Task: estimate the HSE06 ΔSCF on r2SCAN geometries result for an O atom (of a hydroxyl; neighbours In at 2.22 Å (which has 5 O), In at 2.23 Å (6 O), In at 2.41 Å (3 O); H at 0.972 Å; 0.97 Å from the defect) at interstitial H (charge -1; as a hydroxyl; nearest metals In at 2.5 Å, In at 2.7 Å, Zn at 2.8 Å, In at 2.8 Å and In at 3.1 Å) in InGaZnO4 (amorphous, low density, 5.24 g/cm³) (remark: a learned potential made the glass; metals trap two of the electrons, and in HSE06 such forms are almost never as stable as charge +1; includes a lasting rearrangement of the glass; without the cell's charged background, about 0.2 eV higher per unit of positive charge).
Answer: O 1s binding energy relative to the average for oxygen in the defect-free film 1.47 eV